Computed values

AuBGeS₄ (I4̄, #82) by PBEsol -> lowest optical phonon frequency at Γ (imaginary shown as negative) 47.45 cm^-1, mean high-frequency relative permittivity 9.770, long-wavelength index of refraction (isotropic average) 3.126
ScInSe2 (P-3m1) by SG4 -> lowest optical phonon frequency at Γ (imaginary shown as negative) 45.64 cm^-1
TiNi₂Pd (P4/mmm, #123) by PBEsol -> lowest optical phonon frequency at Γ (imaginary shown as negative) 157.6 cm^-1
Fe₂Co₅Ni₃ (C2/m, #12) by MACE-MPA-0 (machine-learned potential) -> lowest optical phonon frequency at Γ (imaginary shown as negative) 109.9 cm^-1
BaTl₂Se₂O₈ (R3̄m, #166) by SevenNet-0 (machine-learned potential) -> lowest optical phonon frequency at Γ (imaginary shown as negative) -40.24 cm^-1
HfTa₂NbC₃ (R3m, #160) by PET-OMat-S (machine-learned potential) -> lowest optical phonon frequency at Γ (imaginary shown as negative) 69.22 cm^-1
LaFI2 (R3m) by SevenNet-0+D3(BJ) (machine-learned potential) -> lowest optical phonon frequency at Γ (imaginary shown as negative) 54.64 cm^-1
Zn₆Se₅Te (P3̄m1, #164) by PET-MAD-S 1.6 (machine-learned potential) -> lowest optical phonon frequency at Γ (imaginary shown as negative) -48.84 cm^-1
AgAu₃Al₄O₈ (R3̄m, #166) by r2SCAN+D4 -> lowest optical phonon frequency at Γ (imaginary shown as negative) 90.59 cm^-1
Au4Cu3 (Immm) by EAM (force field) (remark: doubtful: it relaxed to a cell whose proportions differ from the given one's by over 8%) -> lowest optical phonon frequency at Γ (imaginary shown as negative) 38.25 cm^-1
C₇H₁₀N₂O₂ (P1̄, #2), pressurized to 6 GPa by r2SCAN+D3(BJ) -> lowest optical phonon frequency at Γ (imaginary shown as negative) 103.2 cm^-1
SbGaO3 (Cm) by MACE-MPA-0 (machine-learned potential) -> lowest optical phonon frequency at Γ (imaginary shown as negative) 140.6 cm^-1
InSbSe₂ (R3̄m, #166) by PBEsol -> lowest optical phonon frequency at Γ (imaginary shown as negative) 59.52 cm^-1
Zr₂IrSi₂ (Immm, #71) by PET-OMat-S (machine-learned potential) -> lowest optical phonon frequency at Γ (imaginary shown as negative) 118.1 cm^-1
La₂Ru₃CoAl₄ (P4̄m2, #115) by PBEsol -> lowest optical phonon frequency at Γ (imaginary shown as negative) 58.31 cm^-1
MoPt₅ (P4/mmm, #123) by r²SCAN -> lowest optical phonon frequency at Γ (imaginary shown as negative) 46.85 cm^-1
RuPt (P4/mmm, #123), +2.25% shear, axes [001] and [100] by r²SCAN -> lowest optical phonon frequency at Γ (imaginary shown as negative) 152.2 cm^-1
Fe₃CoPt₂Ni₂ (Pmmm, #47) by MACE-MPA-0 (machine-learned potential) -> lowest optical phonon frequency at Γ (imaginary shown as negative) 98.48 cm^-1
ReCo₂Si (Fm3̄m, #225) by r²SCAN (remark: doubtful) -> lowest optical phonon frequency at Γ (imaginary shown as negative) 210.2 cm^-1
KBiRu₂O₆ (P4/mmm, #123) by SevenNet-l3i5 (machine-learned potential) -> lowest optical phonon frequency at Γ (imaginary shown as negative) -133.9 cm^-1
Co₅Pt₄Ni (Pmmm, #47) by PBEsol -> lowest optical phonon frequency at Γ (imaginary shown as negative) 51.22 cm^-1
Ag₂Sn₃ (P6₃/mmc, #194) by PET-OMAD-S (machine-learned potential) -> lowest optical phonon frequency at Γ (imaginary shown as negative) 27.50 cm^-1
Cu₂VAlO₄ (P3̄m1, #164) by CHGNet 0.3.0 (machine-learned potential) -> lowest optical phonon frequency at Γ (imaginary shown as negative) 39.59 cm^-1
Ta₃Nb₄ (I4/mmm, #139) by PBEsol -> lowest optical phonon frequency at Γ (imaginary shown as negative) 39.32 cm^-1